Simulation summary

Crystal & Symmetry & Case & Method & Remark & Result \\
\hline
Bi2OS2 & C2/m & sheet, 1 layer & r2SCAN+rVV10 & - & electron affinity χ 3.25 eV \\
Pt5Cu4 & P1 & Au substituting for Cu (site 1 of 4), 1 in 16 & DFT (PBEsol) & - & substitution energy E$_{sub}$ 0.34 eV \\
In4PAsBiSb & Pm & - & DFT (PBEsol) & - & bulk elastic modulus 48 GPa \\
V$_2$Se$_3$ & P2$_1$/m & - & DFT (r2SCAN) & - & cell volume per atom 18.4 Å^3/atom \\
Ca$_2$Pd$_3$Sn$_2$ & R3m & - & vdW-DF-C09 & - & N(E) within ~0.4 eV of E$_F$ 0.518 states/eV per atom \\
AlB2-type niobium diboride & P6/mmm & point defect $\mathrm{Ru_{Nb}}$, doped with 25% ruthenium & DFT (r2SCAN) & - & N(E) within ~0.4 eV of E$_F$ 0.303 states/eV per atom \\
CsNa2Bi & P-3m1 & (10-11) surface, 8.9 Å film & r2SCAN+SOC & doubtful: it includes the strain energy of another functional's geometry & specific surface energy 0.28 J/m² \\
Ga5P2As2Sb & C2 & (100) surface, 13.4 Å film & MACE-MPA-0+D3(BJ) (machine-learned potential) & - & specific surface energy 1.10 J/m² \\
AgCdAlTe3 & Cm & (010) surface, 8.9 Å film & PET-OMat-S (machine-learned potential) & - & specific surface energy 0.19 J/m² \\
Pb$_2$CdS$_3$ & Imm2 & - & DFT (LDA) & - & computed bandgap energy 0.54 eV \\
InAlBP3 & P3m1 & (11-20) surface, 7.4 Å film & hybrid DFT (HSE06) & - & electron affinity χ 4.16 eV \\
SrMgTiPt$_2$ & I$\bar{4}$m2 & - & DFT (r2SCAN) & - & N(E) within ~0.4 eV of E$_F$ 0.826 states/eV per atom \\
mitrofanovite Pt$_3$Te$_4$ & R$\bar{3}$m & point defect $\mathrm{Rh_{Pt}}$ (next to 3 Pt and 3 Te), doped with 16.7% rhodium & r2SCAN+SOC & - & N(E) within ~0.4 eV of E$_F$ 0.380 states/eV per atom \\
Ti$_4$TaV$_3$N$_4$ & I4mm & - & DFT (r2SCAN) & - & mass density 6.994 g cm⁻³; average distance from each atom to its closest neighbor 2.003 Å; a 4.341 Å; c 14.64 Å; mean nearest-neighbor distance d$_{NN}$(V) 1.957 Å; mean nearest-neighbor distance d$_{NN}$(Ta) 2.064 Å \\
LiLa$_2$AuO$_2$Te$_2$ & P$\bar{4}$m2 & point defect $\mathrm{La_{Au}}^{×}$, supercell of 32 atoms & DD-r2SCANH & - & computed energy separation between the highest filled and lowest empty states 1.040 eV \\
zirconium molybdate & P$\bar{3}$m1 & point defect $\mathrm{As_{Mo}}$, doped with 16.7% arsenic & rVV10 & - & computed maximum gap around the Fermi energy 3.062 eV; computed energy separation between the highest filled and lowest empty states 0.000 eV \\
Ag3Cu2 & P4mm & - & MS-PBEl & doubtful: it includes the strain energy of another functional's geometry & formation energy per atom 0.06 eV per atom \\
Mg2ZnO3 & Cmmm & (010) surface, 19.1 Å film & DFT (LDA) & doubtful: it includes the strain energy of another functional's geometry & specific surface energy 1.09 J/m² \\
Ag$_4$Cu$_3$Al & P3m1 & point defect $\mathrm{Zn_{Al}}$, 1-in-4 replacement & DFT (r2SCAN) & - & N(E) within ~0.4 eV of E$_F$ 0.270 states/eV per atom \\
imiterite (Ag$_2$HgS$_2$) & P2$_1$/c & (010) facet, film thickness 15.7 Å & DFT (r2SCAN) & - & ionization potential (IP) 5.58 eV \\
Ti2AlC & R3m & - & r2SCAN+D3(BJ)-ATM & - & N(E) within ~0.4 eV of E$_F$ 0.395 states/eV per atom \\
Ga$_7$AlAsSb$_7$ & R3m & point defect $\mathrm{Sb_{Ga}}^{×}$ (site 6 of 7), supercell of 48 atoms & DFT (r2SCAN) & doubtful & net spin magnetization integrated over the cell 0.125 Bohr magnetons; maximum local spin moment 0.029 Bohr magnetons \\
MgCd$_2$ZnTe$_4$ & Pmm2 & point defect $\mathrm{Be_{Mg}}$, 1-in-4 replacement & DFT (PBEsol) & - & substitution energy E$_{sub}$ 1.15 eV \\
Ta2CSeTe & P3m1 & P substituting for C, 1 in 7 & r2SCAN+D3(BJ) & - & a 3.406 Å; c 9.321 Å; avg. dopant–NN distance (6 neighbors) 2.445 Å; volume change per atom 2.417 % \\